Calculated properties

At the r²SCAN + spin-orbit coupling level, F6 Hg3 Mn1 S2 [P-3m1] shows a m<sub>L</sub>(Mn) with spins along the c direction of -0.016 Bohr magnetons and an orbital moment μ<sub>L</sub> of Mn for spins parallel to the a axis of -0.016 Bohr magnetons. At the r²SCAN level, Al3 Ir2 Ni1 Ti2 Zr1 [Amm2] shows an electric field gradient V<sub>zz</sub> at Ir of 34.2 ×10²¹ V/m², a η<sub>Q</sub>(Ir) of 0.11, a magnitude of the Ir quadrupole coupling constant of 675 MHz and a highest nuclear quadrupole resonance frequency of iridium of 338 MHz. According to r²SCAN + spin-orbit coupling, Ni6 Pt5 Rh1 [Immm] has an orbital moment μ<sub>L</sub> of Rh for b-axis magnetisation of 0.049 Bohr magnetons and an orbital moment μ<sub>L</sub> of Rh for spins parallel to the a axis of 0.071 Bohr magnetons. According to HSE06 + spin-orbit coupling, La2 O5 S2 Ti2 [I4/mmm] has an intrinsic Seebeck coefficient along the a axis at 900 K of -136 μV/K. At the r²SCAN level, Ir1 Ti3 Zr2 [R-3m] shows an electric field gradient V<sub>zz</sub> at Ir of 25.1 ×10²¹ V/m², a η<sub>Q</sub>(Ir) of 0.00, a magnitude of the Ir quadrupole coupling constant of 494 MHz and a highest nuclear quadrupole resonance frequency of iridium of 247 MHz. According to r²SCAN+rVV10 with HSE06 band edges, the orthorhombic Bi<sub>2</sub>SiO<sub>5</sub> (100)/tetragonal AlGaAs<sub>2</sub> (112) [zincblende (110)] interface (remark: this method missed its lab check) has a conduction band offset of Bi<sub>2</sub>SiO<sub>5</sub> with respect to AlGaAs<sub>2</sub> of -0.62 eV. At the r²SCAN+rVV10 shifted to the HSE06 gap level, C22H18Br4O4 [C2/m] shows a real refractive index (589 nm) of 2.33. At the r²SCAN level, Ca2 La1 Pt1 [Cmcm] shows a magnitude of the La quadrupole coupling constant of 19.8 MHz, a highest nuclear quadrupole resonance frequency of lanthanum of 4.25 MHz, an electric field gradient V<sub>zz</sub> at Pt of -31.1 ×10²¹ V/m² and a η<sub>Q</sub>(Pt) of 0.47. At the r²SCAN level, La2IrCu3 [Fmmm] shows an electric field gradient V<sub>zz</sub> at Ir of 20.7 ×10²¹ V/m², a η<sub>Q</sub>(Ir) of 0.76, a magnitude of the Ir quadrupole coupling constant of 408 MHz and a highest nuclear quadrupole resonance frequency of iridium of 223 MHz. According to r²SCAN+rVV10, HgPdS2 [C2/c] has an electric field gradient V<sub>zz</sub> at Hg of -66.0 ×10²¹ V/m², a η<sub>Q</sub>(Hg) of 0.07, a magnitude of the Hg quadrupole coupling constant of 617 MHz and a highest nuclear quadrupole resonance frequency of mercury of 309 MHz. At the r²SCAN+rVV10 shifted to the HSE06 gap level, C<sub>30</sub>H<sub>18</sub>N<sub>4</sub> [P-1] shows a direct-transition absorption coefficient α(589 nm) of 48 per μm. At the r²SCAN+rVV10 shifted to the HSE06 gap level, Ag1 Br5 U1 [C2/c] shows an optical absorption edge at 10 μm⁻¹ (direct transitions only) of 4.08 eV. At the r²SCAN level, Ru1 Si1 U1 [Pnma] shows an average volume of uranium atoms by Bader partitioning of 19.7 Å^3, an average volume of ruthenium atoms by Bader partitioning of 18.5 Å^3 and an average volume of silicon atoms by Bader partitioning of 14.8 Å^3. According to r²SCAN with HSE06 band edges, Ti on Nb's site in monoclinic AlNbO4 [C2/m] (in the growth that favours it most) (remark: further charges may be stable) has a formation energy ΔE<sub>f</sub> with the Fermi level at the center of the bandgap of 0.65 eV. At the r²SCAN+rVV10 level, Ba2 Ni2 Si1 [R-3m] shows a number of interstitial electrons per formula unit of 0.11. According to r²SCAN+rVV10, a film of Ta (110) on quartz-type SiO<sub>2</sub> (0001) has an equilibrium interfacial distance d<sub>0</sub> of 3.42 Å. At the r²SCAN + spin-orbit coupling level, Al2 Fe1 Ni1 Pd2 Ti2 [P-4m2] shows a m<sub>L</sub>(Fe) with spins along the c direction of 0.025 Bohr magnetons and an orbital moment μ<sub>L</sub> of Fe for spins parallel to the a axis of 0.027 Bohr magnetons. At the r²SCAN level, Fe2 Rh1 Se4 [C2/m] (remark: With all its spins parallel, the crystal lies 35 meV per spin above this order in r2SCAN+rVV10, which is far more than in the model. So its spins don't follow the model, and none of these values can be relied on) shows an asymptotic Curie temperature of 143 K. According to HSE06, Cl2 O1 Y2 [C2/m] has a calculated band-gap energy of 0.70 eV. At the r²SCAN level, Co2 Pd1 Ta2 [P4/mbm] shows an energy of the most stable non-altermagnetic spin configuration with respect to the most stable altermagnetic one of 2.8 meV per magnetic atom. According to r²SCAN with HSE06 band edges, W on Ca's site in Ca3WO6 [P21/c] (site 2a at 0 0 0) has a (3+/4+) transition level above the valence band of 3.38 eV, a (3+/4+) transition level below the conduction band of 1.30 eV, a (2+/3+) triple donor level above the valence band of 3.65 eV, a (2+/3+) triple donor level below the conduction band of 1.03 eV, a (1+/2+) double donor level above the valence band of 3.73 eV and a (1+/2+) double donor level below the conduction band of 0.95 eV. At the r²SCAN with HSE06 band edges level, interstitial Ba in Ba1 O2 Zn1 [P3<sub>1</sub>21] (at the defect's most favorable μ limit) (remark: further charges may be stable) shows a formation energy (charge +2, Fermi level at VBM) of -1.96 eV, a formation energy (charge +1, Fermi level at VBM) of 1.87 eV and a formation energy (charge 0, Fermi level at VBM) of 5.78 eV. At the r²SCAN level, the Mössbauer hyperfine parameters of 193Ir in As1 Ba1 Ga1 Ir2 [I4mm] shows an electric quadrupole splitting at the iridium nucleus of 1.32 mm/s, an electric field gradient V<sub>zz</sub> at Ir of 8.53 ×10²¹ V/m² and a η<sub>Q</sub>(Ir) of 0.12. At the HSE06 level, a Cr substitutional on Ga in Ba1 Ga1 H1 Sn1 [P3m1] shows a (2-/1-) double acceptor level above the valence band of 0.70 eV and a (2-/1-) double acceptor level below the conduction band of 0.12 eV.